Simulation summary

Formula & Symmetry & System & Method & Remark & Highest Γ-point phonon frequency [cm^-1] \\
\hline
NiBiTe & No. 31 & - & SevenNet-0 (machine-learned potential) & without LO-TO splitting & 163 \\
In2Al2P3As & R3m & +3% biaxial strain in the (0001) plane, other dimensions held & HSE & without LO-TO splitting & 426 \\
Ag2ZnSiS4 & Pc & -3% uniaxial strain along [001], other dimensions held & r²SCAN & without LO-TO splitting & 533 \\
SrSc2HfO6 & No. 148 & - & MACE-MPA-0 (machine-learned potential) & without LO-TO splitting & 593 \\
Si3C & No. 12 & - & GGA-PBEsol & without LO-TO splitting & 699 \\
MgPb2Sn2Se5 & No. 160 & - & GGA-PBEsol & without LO-TO splitting & 227 \\
Sn5GeSi3C3 & No. 8 & (010)-plane biaxial strain: +1% & r²SCAN & without LO-TO splitting & 561 \\
Cu2ZnSiSSe3 & No. 8 & (001)-plane biaxial strain: +0.8% & HSE & without LO-TO splitting & 468 \\